[DFT-HSE06] Na2LaYSe4 in P2/m, La_i× center, 32-atom cell (remark: doubtful): total spin magnetic moment of the cell = 0.500 Bohr magnetons, maximum local spin moment = 0.046 Bohr magnetons
[DFT-PBEsol] MnNi3Zn2 in P-3m1, (10-10) surface plane, 3.5 Å film: DOS within ~0.2 eV of E_F = 0.514 states/eV per atom, spin polarisation near the Fermi level = 2.24 %